DFT results

r²SCAN predicts that Ba3Zn4Ge4 [Immm] has an intraband plasma frequency of 2.27 eV, a square root of the mean-square Fermi velocity of 4.62 ×10⁵ m/s, a ρ0 × λ of 47.9 ×10⁻¹⁶ Ω m², a lowest plasma frequency ωp of 1.01 eV, an ωp,max of 2.82 eV and a ρλ along the most favorable axis of 31.3 ×10⁻¹⁶ Ω m².

r²SCAN predicts that Zr6Fe2Ga [Immm] has a ΔEf of -0.10 eV per atom.

r2SCAN+rVV10 gives Sr3B2Se6 [C2/c] a valence-band separation Ev1 − Ev2 of 0.06 eV.

r2SCAN+rVV10 predicts that rhombohedral YBiSe3 [R3m] has a me* in the ab plane of 0.31 m_0 and an electron effective mass along the c axis of 1.1 m_0.

HSE06 gives rhombohedral KAmSe2 [R-3m] a theoretical band gap of 1.01 eV.

r²SCAN gives tetragonal ZrRu2P2 [I4/mmm] an elastic shear modulus of 101 GPa, a modulus of elasticity of 264 GPa, a ν of 0.31, a D_calc of 8.08 g/cm³, a bulk modulus B of 226 GPa and a universal anisotropy index A^U of 0.51.

r²SCAN gives rhombohedral La3Pt8Sb [R3m] a ΔEf of -0.99 eV per atom.

HSE06 gives triclinic Sr2P2S6·10H2O [P-1] a theoretical Eg (direct) of 4.58 eV and a theoretical SOC-corrected band gap of 4.55 eV.

r²SCAN predicts that the 119Sn Mössbauer spectrum of Ce2Ru2Sn [Cmmm] has a tin isomer shift referenced to SnO2 or CaSnO3 of 1.97 mm/s, an electric quadrupole splitting at the tin nucleus of 1.92 mm/s, a principal component of the electric field gradient at the tin site of -23.1 ×10²¹ V/m² and a quadrupole asymmetry parameter for tin of 0.08.

r²SCAN gives Sc2Rh3Zn2 [C2/m] a B0 of 128 GPa.

r²SCAN gives orthorhombic CaAcRhZn [Amm2] a reflectance at a wavelength of 450 nm of 53 %, a reflectance at a wavelength of 550 nm of 53 %, a reflectance at a wavelength of 633 nm of 54 % and a reflectance at a wavelength of 650 nm of 55 %.

r²SCAN gives trigonal Ca5Ta4O15 [P-3c1] a convex hull distance ΔE_hull of 59 meV/atom, a crystal binding energy relative to isolated atoms of 6.81 eV per atom, a D_calc of 6.39 g/cm³ and a heat of formation with spin-orbit effects included of -3.271 eV per atom.

r²SCAN gives tetragonal TiCuSn [I4/mmm] a minimum copper–tin bond distance d_min of 2.68 Å and a minimum titanium–tin bond distance d_min of 2.78 Å.

r2SCAN+U+rVV10 gives tetragonal TlAgCoCl4 [I-4] a convex hull distance ΔE_hull of 94 meV/atom, a D_calc of 4.24 g/cm³ and a heat of formation with spin-orbit effects included of -0.853 eV per atom.

r²SCAN predicts that orthorhombic NbNiRuIr [Pmmm] has a resistivity–mean free path product along the worst axis of 12.7 ×10⁻¹⁶ Ω m².

r²SCAN predicts that tetragonal CaLa2Cu2 [P4/mbm] has a ΔEf of -0.08 eV per atom.

r2SCAN with spin–orbit coupling predicts that orthorhombic Cs2Pb2BrCl5 [Amm2] has a VB spin splitting of 0.00 meV, a VB spin-splitting coefficient α of 0.08 eV Å, a conduction-band spin splitting of 23 meV and a spin-splitting parameter α of the conduction band of 0.51 eV Å.

r2SCAN+rVV10 predicts that RbHS3 [P21] has an elastic stiffness C46 of 1.8 GPa.

r2SCAN with spin–orbit coupling predicts that CsKLi4Sb2 [Pmm2] has a r2SCAN gap with SOC of 1.15 eV.

r2SCAN+rVV10 gives tetragonal AcCuSb2 [P4/nmm] a principal component of the electric field gradient at the actinium site of 1.86 ×10²¹ V/m², a quadrupole asymmetry parameter for actinium of 0.00, a principal component of the electric field gradient at the copper site of -0.04 ×10²¹ V/m², a quadrupole asymmetry parameter for copper of 0.00, a size of the Cu NMR quadrupolar coupling CQ of 0.225 MHz and a highest pure quadrupole resonance frequency of copper of 0.113 MHz.

r2SCAN+rVV10 predicts that monoclinic CrTiSe4 [P2/m] has a minimum chromium–selenium bond distance d_min of 2.51 Å and a minimum titanium–selenium bond distance d_min of 2.52 Å.

r2SCAN+U predicts that ZnNi2TeO6 [Pnnm] has a conduction-band density-of-states effective mass of 0.35 m_0, a Nc at 300 K of 5.2e+18 cm⁻³, an energy separation to the next conduction band of the same spin of 1.39 eV, a mh of 7.5 m_0, a mdh* of 14 m_0 and a valence band effective density of states Nv at 300 K of 1.3e+21 cm⁻³.

r2SCAN+rVV10 predicts that Ca2YScTe4 [P2/m] has an elastic shear modulus of 32.5 GPa, a modulus of elasticity of 81.1 GPa, a ν of 0.25, a D_calc of 5.16 g/cm³, a bulk modulus B of 53.7 GPa and a universal anisotropy index A^U of 1.4.

r2SCAN with spin–orbit coupling gives monoclinic C8H14O12Sr2 [P21/c] a VB spin splitting of 0.00 meV, a VB spin-splitting coefficient α of 0.00 eV Å, a conduction-band spin splitting of 0.00 meV and a spin-splitting parameter α of the conduction band of 0.00 eV Å.

r²SCAN gives rhombohedral In2Ti6Si2O(PO4)12 [R-3] a volume of 13.2 Å^3/atom.

r2SCAN+rVV10 predicts that Y2ScTe [Amm2] has a CIELAB lightness L* of 77, a color coordinate a* of -3, a colour coordinate b* of 15 and a chroma in the CIE L*a*b* colour space of 15.

r²SCAN predicts that tetragonal Ba8HfTi7O24 [I4mm] has a Ba 5p electron count per atom (filled states) of 5.9, a centre of gravity of the occupied Ba 5p states with respect to the top of the valence band of -10.25 eV, a Hf 5d electron count per atom (filled states) of 1.8, a centre of gravity of the occupied Hf 5d states with respect to the top of the valence band of -3.18 eV, a Ti 3d electron count per atom (filled states) of 2.0 and a centre of gravity of the occupied Ti 3d states with respect to the top of the valence band of -3.00 eV.

HSE06 gives monoclinic Ca2NiTeO6 [P21/c] a theoretical band gap of 4.21 eV.

r²SCAN gives orthorhombic ScFeZn [Imma] an intraband plasma frequency of 2.36 eV, a square root of the mean-square Fermi velocity of 2.29 ×10⁵ m/s, a ρ0 × λ of 22.2 ×10⁻¹⁶ Ω m², a lowest plasma frequency ωp of 1.54 eV, an ωp,max of 3.12 eV and a ρλ along the most favorable axis of 13.6 ×10⁻¹⁶ Ω m².

r²SCAN predicts that tetragonal HfZr2Ge2 [P4/mbm] has an imaginary part of the interband dielectric function at 3 eV of 14 and an imaginary part of the interband dielectric function at 5 eV of 12.

r²SCAN predicts that tetragonal FeRh3Zn2 [P4/mmm] has a resistivity–mean free path product along the worst axis of 40.4 ×10⁻¹⁶ Ω m².

r²SCAN gives Sr3TiNb4O15 [Pc] a principal component of the electric field gradient at the titanium site of 3.64 ×10²¹ V/m², a quadrupole asymmetry parameter for titanium of 0.34, a size of the Ti NMR quadrupolar coupling CQ of 21.8 MHz and a highest pure quadrupole resonance frequency of titanium of 4.61 MHz.